Computed values

tantalum titanium oxide glass (Ta0.91Ti0.09O2.455) by r2SCAN+rVV10 (remark: a learned potential made the glass) → harmonic lattice specific heat CV at 100 K 0.132 kJ/(kg K), harmonic lattice specific heat CV at 150 K 0.193 kJ/(kg K), harmonic lattice specific heat CV at 200 K 0.241 kJ/(kg K), harmonic lattice specific heat CV at 250 K 0.278 kJ/(kg K), harmonic lattice specific heat CV at room temperature 0.305 kJ/(kg K), harmonic lattice specific heat CV at 400 K 0.342 kJ/(kg K)
glassy Cu4NbNiTiZr by DFT-r2SCAN (remark: a learned potential made the glass) → harmonic lattice specific heat CV at 500 K 0.358 kJ/(kg K), harmonic lattice specific heat CV at 600 K 0.361 kJ/(kg K)
Te-Si-As-S glass (26 at.% Si, 14 at.% As and 12 at.% S, balance Te) by r2SCAN+rVV10 (remark: a learned potential made the glass) → harmonic lattice specific heat CV at 100 K 0.188 kJ/(kg K), harmonic lattice specific heat CV at 150 K 0.227 kJ/(kg K), harmonic lattice specific heat CV at 200 K 0.250 kJ/(kg K), harmonic lattice specific heat CV at 250 K 0.265 kJ/(kg K), harmonic lattice specific heat CV at room temperature 0.274 kJ/(kg K), harmonic lattice specific heat CV at 400 K 0.285 kJ/(kg K)
amorphous Ge47Sb9Se29Te15 by r2SCAN+rVV10 (remark: a learned potential made the glass) → harmonic lattice specific heat CV at 100 K 0.207 kJ/(kg K), harmonic lattice specific heat CV at 150 K 0.244 kJ/(kg K), harmonic lattice specific heat CV at 200 K 0.260 kJ/(kg K), harmonic lattice specific heat CV at 250 K 0.269 kJ/(kg K), harmonic lattice specific heat CV at room temperature 0.274 kJ/(kg K), harmonic lattice specific heat CV at 400 K 0.279 kJ/(kg K)
Se-Ge-Ga-Te glass (25 at.% Ge, 19 at.% Ga and 10 at.% Te, balance Se) by r2SCAN+rVV10 (remark: a learned potential made the glass) → harmonic lattice specific heat CV at 100 K 0.218 kJ/(kg K), harmonic lattice specific heat CV at 150 K 0.260 kJ/(kg K), harmonic lattice specific heat CV at 200 K 0.279 kJ/(kg K), harmonic lattice specific heat CV at 250 K 0.289 kJ/(kg K), harmonic lattice specific heat CV at room temperature 0.295 kJ/(kg K), harmonic lattice specific heat CV at 400 K 0.301 kJ/(kg K)
silicon barium phosphorus oxide glass (Ba/(Si+Ba+P) = 0.19, P/(Si+Ba+P) = 0.1) by r2SCAN+rVV10 (remark: a learned potential made the glass) → harmonic lattice specific heat CV at 500 K 0.726 kJ/(kg K), harmonic lattice specific heat CV at 600 K 0.770 kJ/(kg K)
amorphous Al80Mg14Zr6 oxide by r2SCAN+rVV10 (remark: a learned potential made the glass) → harmonic lattice specific heat CV at 100 K 0.223 kJ/(kg K), harmonic lattice specific heat CV at 150 K 0.391 kJ/(kg K), harmonic lattice specific heat CV at 200 K 0.538 kJ/(kg K), harmonic lattice specific heat CV at 250 K 0.659 kJ/(kg K), harmonic lattice specific heat CV at room temperature 0.753 kJ/(kg K), harmonic lattice specific heat CV at 400 K 0.882 kJ/(kg K)
amorphous Si80B20 oxynitride with 80% N by r2SCAN+rVV10 (remark: a learned potential made the glass) → harmonic lattice specific heat CV at 100 K 0.167 kJ/(kg K), harmonic lattice specific heat CV at 150 K 0.319 kJ/(kg K), harmonic lattice specific heat CV at 200 K 0.464 kJ/(kg K), harmonic lattice specific heat CV at 250 K 0.595 kJ/(kg K), harmonic lattice specific heat CV at room temperature 0.707 kJ/(kg K), harmonic lattice specific heat CV at 400 K 0.880 kJ/(kg K)
tantalum germanium oxide glass (Ta0.8Ge0.2O2.4) by r2SCAN+rVV10 (remark: a learned potential made the glass) → harmonic lattice specific heat CV at 500 K 0.375 kJ/(kg K), harmonic lattice specific heat CV at 600 K 0.389 kJ/(kg K)
aluminum yttrium hafnium titanium oxide glass (Y/(Al+Y+Hf+Ti) = 0.23, Hf/(Al+Y+Hf+Ti) = 0.19, Ti/(Al+Y+Hf+Ti) = 0.14) by r2SCAN+rVV10 (remark: a learned potential made the glass) → harmonic lattice specific heat CV at 100 K 0.172 kJ/(kg K), harmonic lattice specific heat CV at 150 K 0.275 kJ/(kg K), harmonic lattice specific heat CV at 200 K 0.360 kJ/(kg K), harmonic lattice specific heat CV at 250 K 0.426 kJ/(kg K), harmonic lattice specific heat CV at room temperature 0.476 kJ/(kg K), harmonic lattice specific heat CV at 400 K 0.542 kJ/(kg K)
glassy Fe-B-Co-Hf (14 at.% B, 13 at.% Co and 10 at.% Hf, balance Fe) by DFT-r2SCAN (remark: a learned potential made the glass) → harmonic lattice specific heat CV at 100 K 0.199 kJ/(kg K), harmonic lattice specific heat CV at 150 K 0.271 kJ/(kg K), harmonic lattice specific heat CV at 200 K 0.312 kJ/(kg K), harmonic lattice specific heat CV at 250 K 0.337 kJ/(kg K), harmonic lattice specific heat CV at room temperature 0.353 kJ/(kg K), harmonic lattice specific heat CV at 400 K 0.370 kJ/(kg K)
B0.7N0.3:H glass (30 at.% H, 2.651 g/cc) by r2SCAN+rVV10 (remark: a learned potential made the glass; the glass is under strong stress) → harmonic lattice specific heat CV at 500 K 1.64 kJ/(kg K), harmonic lattice specific heat CV at 600 K 1.87 kJ/(kg K)
Si0.837C0.163:H glass (8 at.% H, 2.190 g/cc) by r2SCAN+rVV10 (remark: a learned potential made the glass) → harmonic lattice specific heat CV at 100 K 0.279 kJ/(kg K), harmonic lattice specific heat CV at 150 K 0.457 kJ/(kg K), harmonic lattice specific heat CV at 200 K 0.595 kJ/(kg K), harmonic lattice specific heat CV at 250 K 0.696 kJ/(kg K), harmonic lattice specific heat CV at room temperature 0.769 kJ/(kg K), harmonic lattice specific heat CV at 400 K 0.862 kJ/(kg K)
IGZO glass (Zn:In:Ga = 50:29:21) by r2SCAN+rVV10 (remark: a learned potential made the glass) → harmonic lattice specific heat CV at 500 K 0.507 kJ/(kg K), harmonic lattice specific heat CV at 600 K 0.521 kJ/(kg K)
amorphous Co63Nb20Ta10Fe7 by DFT-r2SCAN (remark: a learned potential made the glass; some cells are partly ordered) → harmonic lattice specific heat CV at 100 K 0.192 kJ/(kg K), harmonic lattice specific heat CV at 150 K 0.249 kJ/(kg K), harmonic lattice specific heat CV at 200 K 0.276 kJ/(kg K), harmonic lattice specific heat CV at 250 K 0.291 kJ/(kg K), harmonic lattice specific heat CV at room temperature 0.299 kJ/(kg K), harmonic lattice specific heat CV at 400 K 0.308 kJ/(kg K)
amorphous Hf60Mg23Ti12Si5 oxide by r2SCAN+rVV10 (remark: a learned potential made the glass) → harmonic lattice specific heat CV at 100 K 0.136 kJ/(kg K), harmonic lattice specific heat CV at 150 K 0.210 kJ/(kg K), harmonic lattice specific heat CV at 200 K 0.269 kJ/(kg K), harmonic lattice specific heat CV at 250 K 0.313 kJ/(kg K), harmonic lattice specific heat CV at room temperature 0.346 kJ/(kg K), harmonic lattice specific heat CV at 400 K 0.389 kJ/(kg K)